Calculations on Pt(MeCp)Me3 adsorbed on fluorinated rutile SnO2(110), with 4.7 terminal F and 4.7 bridging F per nm² (associative (non-dissociative) adsorption at 0.78 nm⁻²) with r²SCAN+rVV10 (remark: the gap nearly closes, so it's sensitive to the cell and method) yield a nonlocal vdW term of the adsorption energy of -0.50 eV.